DFT results

BaPb2C2O6F2 in No. 166 by r2SCAN+rVV10 → density 6.65 g/cm3, signed distance to the hull of all other phases (positive above) -27 meV per atom, E_coh 5.47 eV/atom
Bi4Te2S in R-3m by GGA-PBE → density 7.88 g/cm3, signed distance to the hull of all other phases (positive above) 7 meV per atom, E_coh 2.77 eV/atom, density of states at the Fermi energy 0.03 per eV per atom; vs experiment: density = 8.39 g/cm³ (joséite-B, calculated from measured cell, X-ray cell)